{"compound": "(0001) surface of α-quartz SiO2 at 9.7 F nm⁻², after substitution of 4.2 O nm⁻² by 2 F apiece", "system": "removal of one surface atom as SiF4(g), 1.44 nm² surface cell", "method": "rev-vdW-DF2//r2SCAN+rVV10", "remark": "not checked against measurements; an upper bound", "energy required for removal at the least strongly held site found, any ligands being taken from the surface [eV]": 1.50}
{"compound": "wurtzite GaN", "space_group": "P63mc", "system": "O on N's site next to a vacancy of N, charge +1, spin 1/2, about Cs symmetry, nucleus: N with 4 Ga at 1.94 to 1.95 Å, 3.73 Å from the atom with the most spin, mean of 2 alike", "method": "r2SCAN on HSE06 geometries", "remark": "in a test radical the isotropic part was over 25% off the all-electron value", "isotropic part of the nitrogen-14 hyperfine tensor [MHz]": 14.2, "dipolar hyperfine coupling T of ¹⁴N (A∥ = A_iso + 2T) [MHz]": 1.51}
{"compound": "boron phosphide (BP)", "space_group": "F-43m", "system": "fully relaxed (111)[-1-12] shear deformation", "method": "r2SCAN", "shear stress based on instantaneous area at a shear strain γ of 1.4% [GPa]": 2.26, "shear stress based on instantaneous area at a shear strain γ of 3.5% [GPa]": 5.75, "shear stress based on instantaneous area at a shear strain γ of 7% [GPa]": 11.8, "shear stress based on instantaneous area at a shear strain γ of 10.5% [GPa]": 18.1, "shear stress based on instantaneous area at a shear strain γ of 14% [GPa]": 24.4, "shear stress based on instantaneous area at a shear strain γ of 17.5% [GPa]": 30.3}
{"compound": "individual sodium atom adsorbed on Si(111) whose outermost atoms are each terminated by one fluorine atom", "method": "rev-vdW-DF2", "remark": "the same calculation in r2SCAN+rVV10 missed its lab check on barriers; an idealized termination", "lowest hopping diffusion barrier [eV]": 0.180}
{"compound": "Al4Sb3As", "space_group": "P-43m", "system": "N on Sb's site, an ordered alloy", "method": "DD-RSH-CAM", "remark": "this charge state isn't settled", "nearest-neighbor N-Al distance (charge state -1) [Å]": 2.00, "N off-site displacement, q = -1 [Å]": 0.03}
{"compound": "Zr(NEtMe)4 adsorbed on Ge(100)-(2×1), with one OH and one H on each dimer, and every OH on the same side of the row", "system": "intact molecule, surface coverage 0.39 nm^-2", "method": "r2SCAN+rVV10", "remark": "at best metastable, as a reacted form is lower in r2SCAN+rVV10", "Bader charge on the adsorbate (net, positive for electron loss) [e]": 0.06, "vacuum level shift upon adsorption [eV]": 0.04}
{"compound": "EtSH adsorbed on AlN(0001), with three F for every four top Al atoms", "system": "coverage 1.00 per nm², intact", "method": "HSE06-D3//r2SCAN+rVV10", "remark": "not checked against measurements; the slab has an unscreened polarization field; a bond of the surface opens", "adsorption energy (negative if bound) [eV]": -2.25}
{"compound": "initially bare anatase TiO2(001), after adsorbing 3.1 HCl per nm²", "system": "1.28 nm² cell", "method": "r2SCAN+rVV10", "remark": "a rebuilt layer, which a real surface needn't reach; the starting surface has a lower form", "mean Bader charge before the modification, lifted surface O bonded to 2 H of the added atoms [e]": -1.10, "⟨q_Bader⟩ after modification, lifted surface O bonded to 2 added H [e]": -1.22, "avg. O–Ti backbond length, pre-modification (only bonds left intact, raised surface O with 2 added H attached) [Å]": 1.742, "mean intact O–Ti back-bond length after modification for a raised surface O atom bound to 2 added H [Å]": 2.102}
{"compound": "polar orthorhombic Hf0.5Zr0.5O2 (Pca2₁) with N on 3.12% of anion sites, charge-compensated by vacancies on 1.56% of O sites", "system": "(001)-oriented film at -2% biaxial strain, single Hf16Zr16O61N2 special quasirandom structure", "method": "r2SCAN+rVV10", "Born effective charge Z* of Hf (average) [e]": 5.22, "Born effective charge Z* of Zr (average) [e]": 5.29, "Born effective charge Z* of O (average) [e]": -2.65, "Born effective charge Z* of N (average) [e]": -3.13}
{"compound": "Ge–N bond cleavage in GeF3-NHGe(OH)3 (a cluster model of an oxidized germanium nitride surface) by H3PO4 in aqueous solution", "system": "explicit solvation by 3 further H2O, 1 mol dm⁻³ etchant, by an associative mechanism", "method": "r2SCAN-D4/SMD//B3LYP-D4", "remark": "this method missed its lab check", "activation free energy at 25 °C (largest rise from the reactants or any earlier minimum) [kJ mol⁻¹]": 66.3, "log10 of the pseudo-first-order Eyring rate constant per bond in s⁻¹ at 25 °C and 1 mol/L etchant": 1.2}
{"compound": "Si3N4 (amorphous, surface NH2: 4.3 nm⁻², surface NH: 4.3 nm⁻²)", "system": "etch step (*N)3Si(NH2) + HF(g) + H2O(g) → (*N)2SiF(NH2) + *NH + H2O(g) (HF breaking the Si-N back bond, with H2O as the proton's relay), at the Si atom initially coordinated to four N atoms at 1.73, 1.73, 1.79 and 1.79 Å, breaking the 1.79 Å bond, 1.16 nm² supercell", "method": "r2SCAN+rVV10", "remark": "not checked against measurements; one patch of a glass that a learned potential made; one site of one small amorphous model; the product has a lower form; the surface is metastable, as it has a lower form", "ΔE_rxn (separated reactants → separated products, best site found) [eV]": -2.14}
{"compound": "bulk ZnTe (F-43m) in which I substitutes for 6.25% of the Te (N_I = 1.1×10²¹ cm⁻³)", "system": "periodic dopant array, charge state q = 0, cell fixed to the undoped r2SCAN+rVV10 lattice, no SOC", "method": "r2SCAN", "remark": "the same calculation in HSE06 missed its lab check; the sampled k-points may miss some valleys", "increase in the optical gap ΔEg,opt (undoped host, equal electron density in jellium) [eV]": 0.759, "optical effective mass of the undoped host with the same number of electrons added in a jellium background [m_0]": 0.282, "unscreened plasma energy Ep of the undoped host with an equal conduction-electron density on a uniform positive background [eV]": 2.33}
{"compound": "bare Al(111)", "system": "ordered monolayer of the amine C4H11N (R-NH2 → RNH2*, R = butyl), 4.84 molecules per nm², 1 per cell", "method": "BEEF-vdW on rev-vdW-DF2 geometries", "remark": "not checked against measurements; a thicker slab binds a little more weakly", "ΔE_rxn per molecule (vs uncoated surface + gas, negative if favourable) [eV]": -0.60}
{"compound": "monoclinic hafnium oxide", "space_group": "P21/c", "system": "Ca substitutional on Hf complexed with a Zr substitutional on Hf, charge -1, spin 1/2, about C1 symmetry, nucleus: Zr with 7 O at 1.95 to 2.30 Å, part of the defect, 3.83 Å from the atom with the most spin", "method": "HSE06", "remark": "this charge is never the stable one; the isotropic part is numerically unsure by about 3 MHz; the isotropic part lacks core polarization", "⁹¹Zr hyperfine interaction tensor eigenvalue closest to zero [MHz]": -0.08, "intermediate-magnitude principal value of the ⁹¹Zr hyperfine tensor [MHz]": 0.19, "largest-magnitude principal value of the ⁹¹Zr hyperfine tensor [MHz]": 0.22}
{"compound": "AlHCl2(a) → AlCl2(a) + H(a) on RuAl(110)-Al/Ru", "method": "RPBE//rev-vdW-DF2", "remark": "this method puts whole depositions too far uphill", "reaction energy relative to isolated adsorbed species, without coadsorbate interactions [eV]": 0.07}
{"compound": "Ruddlesden-Popper Sr4Ti3O10", "system": "(001) film clamped to the lattice of LaNiO3, space group Cmce, the ideal Ruddlesden-Popper cell's axes a ≤ b, single domain at 0 K and fixed strain", "method": "PBEsol", "remark": "the same calculation in r2SCAN+rVV10 missed its lab check; the Ruddlesden-Popper cell can't hold tilts that may lower it", "average static permittivity ⟨εs⟩": 76.5, "static out-of-plane permittivity": 57.9, "static dielectric constant along a": 85.8, "static κ along the b axis": 85.8, "c-axis static dielectric constant": 57.9}
{"compound": "gaseous Mg(OH)(dmap)", "system": "name: (1-dimethylamino-2-propoxo)(hydroxo)magnesium", "method": "r2SCAN-D4//ωB97X-D3(BJ)", "remark": "not checked against measurements; the ion is at best metastable; a dipole-bound anion wouldn't show in this basis", "adiabatic electron affinity Eea [eV]": 0.04}
{"compound": "Rh(acac)(CO)2(ads) → Rh(CH3C(O)CHC(CH2)O)(CO)2(ads) + H(ads) on Rh(211) at a preadsorbed Si coverage of 4.5 nm⁻²", "system": "1.78 nm² cell, acac: acetylacetonate", "method": "harmonic transition-state theory on RPBE//rev-vdW-DF2", "remark": "may be too fast, as any rise to the separated fragments isn't counted", "base-10 logarithm of the forward reaction rate constant in s⁻¹ at 200 °C": 5.5, "base-10 logarithm of the forward reaction rate constant in s⁻¹ at 300 °C": 6.8, "base-10 logarithm of the forward reaction rate constant in s⁻¹ at 400 °C": 7.7, "reactive sticking coefficient at 300 °C (log10)": -6.4}
{"compound": "amorphous Ga-Zn oxide (Ga:Zn = 1:1)", "system": "Ga atom (with a share of the trapped electrons; neighbours O at 1.89, 1.92 and 1.96 Å; nearest metal Ga at 2.63 Å; 1.49 Å from the defect) at an O vacancy (charge 0; the missing O was bonded to 2 Ga and 1 Zn; nearest metals Ga at 1.5 Å, Ga at 1.6 Å, Zn at 2.3 Å, Zn at 3.3 Å and Ga at 3.6 Å)", "method": "LAK ΔSCF on r2SCAN geometries", "remark": "not checked against measurements; a learned potential made the glass", "Ga 2p core-level binding energy shift relative to the Ga average in the defect-free film [eV]": -0.06}
{"compound": "reaction Ru(CH2CHCH2)2(cod)* → Ru(CH2CHCH2)(CH2CCH2)(cod)* + H* on Ru(0001) precovered with 7.5 NH per nm²", "system": "1.59 nm² cell, cod: 1,5-cyclooctadiene", "method": "r2SCAN+rVV10//rev-vdW-DF2", "remark": "the same calculation in rev-vdW-DF2 missed its lab check on clean surfaces' barriers; the layer has a lower arrangement that the search missed", "reaction barrier measured from the adsorbed reactant [eV]": 0.46}
{"compound": "amorphous InGaZnO4 (cooled at 270 K/ps)", "system": "Ga atom (bonded to 5 O; 3.80 Å from the defect) at an O vacancy with one H 4.0 Å away (charge +1; as H on metal; the missing O was bonded to 1 In and 2 Zn; the metals nearest to the vacant site are Zn at 1.8 Å, In at 2.2 Å, Zn at 2.3 Å, In at 2.8 Å and Ga at 3.1 Å)", "method": "r2SCAN", "remark": "not checked against measurements; a learned potential made the glass; includes a lasting rearrangement of the glass; without the cell's charged background, about 0.2 eV higher per unit of positive charge; with the core hole its sign may differ", "Ga 1s XPS binding energy shift (initial-state approximation) referenced to the mean of all Ga sites in the defect-free film [eV]": -0.22, "initial-state chemical shift of the Ga 1s XPS binding energy from the same atom's defect-free value [eV]": -0.11}
{"compound": "interstitial hydrogen near the interface between amorphous Al2O3 and monolayer WSe2", "system": "at a depth of 0.4 Å inside the single-layer WSe2 measured from interface 2, with 1 O bond(s) in the +1 charge state and 2 Al bond(s) in the -1 charge state", "method": "r2SCAN+rVV10", "remark": "one site in one model; one charge is only metastable; its depth differs with its charge; the same calculation in HSE06 missed its lab check", "+1/0 transition energy above the valence-band top of single-layer WSe2 [eV]": 2.20, "0/-1 transition energy above the valence-band top of single-layer WSe2 [eV]": -0.18}
{"compound": "gas-phase reaction Si(OCH3)4 + HCl → SiCl(OCH3)3 + CH3OH", "method": "PW6B95-D3(BJ)//ωB97X-D3(BJ)", "heat of reaction ΔH at 298 K [kJ mol⁻¹]": 8.4}
{"compound": "amorphous InGaZnO_x (In/Ga/Zn molar ratio 2/1/3)", "system": "Ga atom (bonded to 4 O; 2.77 Å from the defect) at interstitial H (charge +1; as a hydroxyl; nearest metals Zn at 2.3 Å, Zn at 2.5 Å, Zn at 2.5 Å, Zn at 2.6 Å and Ga at 2.8 Å)", "method": "LAK on r2SCAN geometries", "remark": "such values missed their lab check; a learned potential made the glass", "⁷¹Ga quadrupole coupling C_Q (eQV_zz/h) [MHz]": 16.7}
{"compound": "self-supporting (101)-cut sheet of tetragonal anatase (I41/amd) TiO2 made up of 6 layers of cations", "system": "2×1 cell, bare, 1 Be_Ti + 1 V_O per 39 Å² cell, dopants in the second cation layer", "method": "LDA on r2SCAN+rVV10 geometries", "remark": "the same calculation in r2SCAN+rVV10 missed its lab check", "energy change on moving Be from the film's middle to the site, negative if favorable [eV per Be]": -0.204}
{"compound": "an NbOI2-type monolayer of NbOClI (Cl and I on alternate bridges, with the metals paired across Cl)", "system": "relaxed from a polar start", "method": "LDA", "remark": "not checked against measurements; it has no polar well", "lattice constant along the metal-oxygen chain axis [Å]": 3.821, "halogen-bridged lattice constant [Å]": 7.080, "height difference h between the uppermost and lowermost atomic planes [Å]": 3.86, "dimerization, long minus short halogen-bridged metal–metal distance [Å]": 1.268}
{"compound": "interstitial Ir in amorphous Zr2Al2O7", "system": "in charge state +1, EF = (E_VBM + E_CBM)/2, averaged over the most favourable site per cell", "method": "r2SCAN+rVV10 on r2SCAN geometries", "remark": "not checked against measurements; a learned potential made the glass", "solution energy relative to bulk Ir [eV]": 2.84, "solution energy referenced to the isolated Ir atom [eV]": -4.73}
{"compound": "amorphous Si40C44H60 (SiC:H, [H] = 42 at.%)", "system": "reaction Si-Si + HBr → Si-Br + H-Si of one molecule with one Si-Si bond, single representative site, bond length 2.31 Å, nearest neighbors 1 H, 2 C and 1 Si for the attacked Si and 2 C and 2 Si for the leaving Si, whose other bonds lie at 103°, 113° and 114° to the breaking bond", "method": "PBE0-D3(BJ) on r2SCAN+rVV10 geometries", "remark": "not checked against measurements; the glass is a bond-switching model", "pre-reaction complex (PRC) formation energy from the free gas molecule and the empty glass host [eV]": 0.21}
{"compound": "ordered In0.25Al0.75P", "space_group": "P-43m", "system": "Mo substitutional on Al, chemically ordered alloy", "method": "r2SCAN", "remark": "this charge state isn't settled", "Q_Bader(Mo), q = 0 [e]": 1.01, "Q_Bader(Mo), q = -1 [e]": 0.80}
{"compound": "the gas-phase dissociation TeCl(NEt2) → TeCl + NEt2", "method": "PBE0-D3(BJ)//ωB97X-D3(BJ)", "remark": "not checked against measurements", "bond dissociation energy at 0 K [eV]": 1.90}
{"compound": "CuAu-I ordered In0.5Ga0.5As", "space_group": "P-4m2", "system": "Au substitutional on Ga, ordered alloy, lowest-energy configuration for each charge state", "method": "HSE06", "remark": "the spin is unsure; not checked against measurements", "relaxation volume of the defect with charge 0 [Å3]": 2.3, "strain derivative of the formation energy in charge state 0 under tensile biaxial strain in the (001) plane [meV/%]": -129, "slope of the formation energy with tensile strain under uniaxial stress along [100] of the tetragonal cell, charge 0 [meV/%]": -63}
{"compound": "reaction of Sn(N(CH3)2)4 with Al(CH3)3 in the gas phase to give Sn(N(CH3)2)3(CH3) and Al(N(CH3)2)(CH3)2", "method": "ωB97X-D3(BJ)", "ΔSr(T = 298 K, P = 1 bar) [J/(mol K)]": 14.0, "reaction zero-point energy change ΔE_ZPE [kJ mol⁻¹]": 4.8}